DFT results

HSE06 predicts that the (1 0 1) surface of BaPr2MnS5 (I4/mcm, No. 140) (S termination above BaMn, from the bulk band edges) (remark: 4f levels left out) has an E_vac − E_CBM of 2.84 eV. r²SCAN+rVV10 gives the (2 0 -1) surface of Cu2Al2Te3Se (C2, No. 5) (Te termination above Al, from the bulk band edges) an E_vac − E_CBM of 3.58 eV. r²SCAN+rVV10 with HSE06 band edges gives a H interstitial defect in CuZn2AlTe4 (I-42m, No. 121) an E(+1/-1) - E_VBM of 0.78 eV and an E_CBM - E(+1/-1) of 1.48 eV. r2SCAN predicts that nickel arsenide sulfide (P2_13, No. 198) has a magnetization M of 0.06 Bohr magnetons per atom.